formula  case  method  remark  isotropic HFCC of ⁸⁹Y [MHz]  ⁸⁹Y uniaxial hyperfine constant (A∥ − a$_{iso}$)/2 [MHz]
cubic yttrium(III) oxide  $\mathrm{Zr_{Y}}$–$\mathrm{O_{i}}$ center, charge 0, spin 1/2, on the Y site with 6 O at a mean 2.28 Å, about C1 symmetry, nucleus: Y with 7 O at 2.24 to 2.48 Å, 2.3 Å from the atom with the most spin  r2SCAN on HSE06 geometries  this charge is never the stable one; the isotropic part lacks core polarization  5.75  -0.71